[r2SCAN+rVV10] In5Te3 (Cmcm), (111) surface (remark: perhaps lowered by a distortion): specific surface energy = 0.33 J/m²
[DFT-r2SCAN] FeTi3S6 (P-31c), (2-1-14) surface: specific surface energy = 0.56 J/m²
[DFT-r2SCAN] Ac6IrO12 (R-3), (0001) surface: specific surface energy = 0.70 J/m²
[DFT-r2SCAN] RbNbTeO6 (Imma), (011) surface (remark: may be polar): specific surface energy = 1.09 J/m²
[DFT-r2SCAN] DyTaN2 (Pnma), (014) surface: specific surface energy = 2.05 J/m²
[DFT-r2SCAN] Li2Pr2Cu15 (R-3m), (11-20) surface: specific surface energy = 1.33 J/m²
[r2SCAN+D4] Y2Cu2Se (R-3m), (01-12) surface: specific surface energy = 1.19 J/m²
[DFT-r2SCAN] Cr2B3 (Cmcm), (111) surface: specific surface energy = 2.45 J/m²
[DFT-r2SCAN] Sc2Zr2O7 (C2/m), (001) surface: specific surface energy = 1.04 J/m²
[DFT-r2SCAN] Ca2Cu3SbO6 (R-3c), (11-20) surface: specific surface energy = 0.92 J/m²
[DFT-r2SCAN] CaLaMgTaO6 (P2_1), (001) surface: specific surface energy = 1.37 J/m²
[DFT-r2SCAN] La4SiO2 (R-3m), (01-15) surface: specific surface energy = 0.60 J/m²
[DFT-r2SCAN] VPtAl (P6_3/mmc), (11-20) surface: specific surface energy = 1.92 J/m²
[DFT-r2SCAN] ScPdZn (Cmcm), (130) surface: specific surface energy = 1.31 J/m²
[DFT-r2SCAN] BiNb2O6F (Imma), (112) surface: specific surface energy = 0.45 J/m²
[r2SCAN+U+rVV10] CuMnCl3 (C2/m), (001) surface: specific surface energy = 0.14 J/m²
[r2SCAN+U] CaLaCrTiO6 (P2_1), (010) surface: specific surface energy = 1.46 J/m²
[DFT-r2SCAN] TaWB (Cmcm), (151) surface: specific surface energy = 3.68 J/m²
[DFT-r2SCAN] Zr4AlN2 (Cmcm), (023) surface: specific surface energy = 1.89 J/m²
[r2SCAN+rVV10] NaHgF3 (Pnma), (121) surface (remark: perhaps lowered by a distortion): specific surface energy = 0.47 J/m²
[DFT-r2SCAN] Sc2Cu5Ga3 (Cmc2_1), (010) surface: specific surface energy = 1.58 J/m²
[r2SCAN+rVV10] PrNi2Bi2 (P4/nmm), (113) surface, non-spin-polarized: specific surface energy = 0.97 J/m²
[r2SCAN+rVV10] Cu2GaBSe4 (I-4), (101) surface: specific surface energy = 0.56 J/m²
[DFT-r2SCAN] Mg4CuIn (I422), (101) surface: specific surface energy = 0.76 J/m²